First-principles data

Within G0W0 from r2SCAN, K<sub>4</sub>Na<sub>14</sub>Ba<sub>9</sub>O<sub>18</sub> (P4mm, tetragonal) is found to have a calculated G₀W₀ quasiparticle band gap of 3.89 eV.

an ordered Ni<sub>2</sub>Sn<sub>0.5</sub>Ge<sub>0.5</sub>(120) slab (Pmn2<sub>1</sub>, orthorhombic) (without spin polarization) was studied in r2SCAN meta-GGA, where its surface formation energy equals 1.29 J/m^2.

Cs<sub>2</sub>Hf<sub>4</sub>Sb<sub>4</sub>ON (P4/mmm, tetragonal) was studied in r2SCAN meta-GGA, where its bulk modulus K equals 43 GPa.

Within r2SCAN meta-GGA, CrZr15O7N17 (P1) (remark: the magnetic order is undecided) is found to have a net magnetization of 0.03 Bohr magnetons per atom.

Within r2SCAN meta-GGA, full-Heusler YPd<sub>2</sub>Sn is found to have a rigidity modulus of 21 GPa and an elastic modulus (E) of 59 GPa.

a Ti<sub>8</sub>O<sub>15</sub>(10-2) slab (C2/m, monoclinic) was studied in r2SCAN meta-GGA, where its surface formation energy equals 0.86 J/m^2.

Within r2SCAN meta-GGA, the (20-21) surface of ThRu2P2 (P3221) is found to have a surface formation energy of 1.61 J/m^2.

Within r2SCAN meta-GGA, Ac<sub>2</sub>AlP<sub>3</sub> (Pnma, orthorhombic) is found to have a density of 6.19 g/cm³ and a cohesive energy (E<sub>coh</sub>) of 4.89 eV per atom.

Within r2SCAN+D3, Ag<sub>3</sub>F (P6<sub>3</sub>/mcm, hexagonal) is found to have a bulk modulus K of 101 GPa.

LiNiAl2 (P4/mmm) was studied in r2SCAN meta-GGA, where its ΔH<sub>f</sub> equals -0.40 eV per atom.

TiV2Tc3 (P-3m1) was studied in r2SCAN meta-GGA, where its density equals 8.79 g/cm³, its energy above the convex hull of competing phases equals 4 meV per atom, its cohesive energy (E<sub>coh</sub>) equals 5.96 eV per atom and its Fermi-level density of states equals 0.65 per eV per atom.

Within r2SCAN, of the electrons alone, at long wavelengths, orthorhombic LaInO3 (Pnma) is found to have a birefringence Δn of 0.034 and a refraction index of 2.116.

Within DFT-LDA, h-BN-type zinc monoxide (P6<sub>3</sub>/mmc, hexagonal) is found to have a ΔH<sub>f</sub> of -1.62 eV per atom. In the lab, ZnO (P63mc) shows a formation enthalpy of -348.28 kJ/mol (298.15 K).

Within r2SCAN meta-GGA, Ba<sub>2</sub>GaSbO<sub>6</sub> (Fm-3m, cubic) is found to have a density of 7.13 g/cm³, an energy above the convex hull of competing phases of -7 meV per atom and a cohesive energy (E<sub>coh</sub>) of 5.07 eV per atom.

yttrium orthoscandate (YScO<sub>3</sub>) (Ibca, orthorhombic) was studied in r2SCAN meta-GGA, where its density equals 4.51 g/cm³, its energy above the convex hull of competing phases equals 38 meV per atom and its cohesive energy (E<sub>coh</sub>) equals 7.16 eV per atom. In experiments on YScO3 (perovskite, Pnma), the density is 4.931 g/cm³ (from unit-cell volume).

The (11-23) surface of LuTa3ReOs3 (R-3m) was studied in r2SCAN meta-GGA, where its surface formation energy equals 2.77 J/m^2.

Within r2SCAN meta-GGA, BaCu2O4 (Cmmm) is found to have a density of 4.98 g/cm³, an energy above the convex hull of competing phases of -69 meV per atom and a cohesive energy (E<sub>coh</sub>) of 4.47 eV per atom.

Within r2SCAN meta-GGA, Ga2Nb5N4 (P-6m2) is found to have a volume of 12.6 Å³ per atom.

Within r2SCAN meta-GGA, a neutral O vacancy defect (v<sub>O</sub>) in AcRuO<sub>3</sub> (Pnma, orthorhombic) (O-rich limit) is found to have a formation energy of 4.21 eV.

a WPd<sub>12</sub>(310) slab (Im-3, cubic) was studied in r2SCAN meta-GGA, where its surface formation energy equals 1.69 J/m^2.

Mo<sub>7</sub>TeO<sub>24</sub> (P1, triclinic) was studied in r2SCAN meta-GGA, where its bulk modulus K equals 50 GPa.

KLiO (P4/nmm, tetragonal) was studied in HSE06 hybrid DFT, where its calculated minimum direct band gap equals 4.52 eV and its density equals 2.60 g/cm³.

Within r2SCAN meta-GGA, Co<sub>6</sub>Ni<sub>5</sub>Te<sub>2</sub> (P4mm, tetragonal) is found to have a volume of 13.1 Å³ per atom.

SbO(PO4) (C2/c) was studied in r2SCAN+rVV10, where its rigidity modulus equals 51 GPa and its elastic modulus (E) equals 131 GPa.

Ba<sub>6</sub>In<sub>2</sub>O<sub>9</sub> (I4/m, tetragonal) was studied in r2SCAN meta-GGA, where its self-trapping energy E<sub>ST</sub> of a hole equals 0.47 eV and its hole polaron level above the VBM equals 1.13 eV.

Within r2SCAN meta-GGA, an ordered In<sub>0.2</sub>Al<sub>0.8</sub>N(100) slab (Cmc2<sub>1</sub>, orthorhombic) is found to have a surface formation energy of 2.12 J/m^2.

BaSi2-type barium digermanide was studied in r2SCAN meta-GGA, where its rigidity modulus equals 19 GPa and its elastic modulus (E) equals 48 GPa.

Within r2SCAN+rVV10, Zr<sub>3</sub>InN (Cmcm, orthorhombic) is found to have a net magnetization of 0.00 Bohr magnetons per atom.

Within r2SCAN meta-GGA, a Zr<sub>12</sub>Ni<sub>13</sub>Si<sub>11</sub>(10-1) slab (Pm, monoclinic) (without spin polarization) is found to have a surface formation energy of 2.03 J/m^2.

Within the study of adsorption in BEEF-vdW (on RPBE's structures), a Pd<sub>3</sub>Au<sub>3</sub>Zn<sub>2</sub>Al<sub>4</sub>(100) slab (P4/mmm, tetragonal) (slab: large) is found to have a BEEF-vdW ensemble uncertainty in the H adsorption energy of 0.11 eV, a Bayesian error estimate for the CO adsorption energy (BEEF-vdW) of 0.17 eV and a σ<sub>BEEF</sub>-vdW(ΔE<sub>ads</sub>(H) − ΔE<sub>ads</sub>(CO)) of 0.08 eV.

Ta<sub>2</sub>W<sub>2</sub>As (P4mm, tetragonal) was studied in r2SCAN meta-GGA, where its smallest principal plasma frequency equals 3.34 eV, its largest principal plasma frequency equals 4.35 eV, its plasma frequency ω<sub>p</sub> along a equals 4.35 eV, its plasma frequency along the b axis equals 4.35 eV, its intraband plasma frequency for c-axis polarisation equals 3.34 eV and its rms electron velocity at the Fermi level equals 5.68 10⁵ m/s.

Within DD-RSH-CAM with spin-orbit coupling, Ca<sub>2</sub>Mg<sub>2</sub>Zn<sub>4</sub>As<sub>2</sub>Te<sub>3</sub>Se<sub>2</sub> (R3m, rhombohedral) is found to have a calculated lowest direct band-to-band transition energy minus band gap in DD-RSH-CAM of 0.00 eV.